DFT results

crystal	space group	system	method	remark	substitution energy [eV]
Sc4Al3N7	C2/m	Cd substituting for Al (site 1 of 2), 1 in 9	r2SCAN+SOC	-	5.3
Ag$_2$O$_3$	#43	indium on the silver site, 1 in 12	PET-OMat-S (machine-learned potential)	-	-3.4
ordered In$_{0.25}$Ga$_{0.5}$Al$_{0.25}$P	#156	lead on the indium site, 1 in 4	HSE	-	2.0
PbZrO3	Pbam	Ag substituting for Pb (8-fold site), 1 in 8	r2SCAN+rVV10	-	3.2
CsSnTe$_2$S	#2	chlorine on the sulfur site, 1 in 6	PET-OMAD-S+D3(BJ) (machine-learned potential)	-	-0.6
Sc$_3$CoIn$_3$Ge$_2$	#157	lead on the germanium site, 1 in 6	PET-OMAD-S (machine-learned potential)	-	1.2
Sc$_2$HfN$_2$	#166	yttrium on the scandium site, 1 in 14	HSE	doubtful: it includes the strain energy of another functional's geometry	0.6
Pd$_2$B	#58	bismuth on the palladium site, 1 in 16	HSE	-	3.0
Ti$_4$Pt$_3$NiGe$_4$	#115	arsenic on the germanium site (4-fold site), 1 in 16	PET-OMat-S+D3(BJ) (machine-learned potential)	-	0.2
NiCl$_2$	#186	selenium on the chlorine site (site 2 of 2), 1 in 16	r2SCAN+rVV10	-	2.3
Ca$_2$IrPt$_3$Si$_4$	#21	zirconium on the calcium site, 1 in 6	PET-OMat-S (machine-learned potential)	-	0.3
ZrV$_2$B$_2$	#139	tantalum on the vanadium site, 1 in 10	N12	-	0.7